Ca₄SnP (P4/mmm), neutral Ca on the Sn site, 24-atom cell, chemical potentials of the pure elements; rev-vdW-DF2 (remark: doubtful: it includes the strain energy of another functional's geometry); defect formation energy: 5.13 eV
Ru₂IrCuAl₂ (P4/mmm), Mo dopant on a Ru site, 1-in-8 replacement; r2SCAN (remark: doubtful); substitution energy: 0.38 eV
ordered Hf₀.₅Ti₁.₅Cu (P4mm), neutral Ti vacancy (12-fold site), 24-atom cell, chemical potentials of the pure elements; PET-OMat-S (machine-learned potential); defect formation energy: 2.70 eV
Zr₆IrSb₂ (P6̄2m); PBEsol; energy of formation: -0.74 eV per atom